Simulation summary

amorphous InGaZnO4 (cooled at 3 K/ps), O atom (bonded to 1 Ga and 2 Zn; 2.41 Å from the defect) at an O vacancy holding one H (charge -1; as H on metal; the missing O was bonded to 2 In and 1 Ga; nearest metals Ga at 1.5 Å, In at 1.8 Å, In at 2.3 Å, Zn at 3.1 Å and Zn at 3.2 Å) | HSE06 on r2SCAN geometries (remark: such values missed their lab check; a learned potential made the glass; it may ionize in a larger cell; metals trap two of the electrons, and in HSE06 such forms are almost never as stable as charge +1) | ¹⁷O C_Q: 5.08 MHz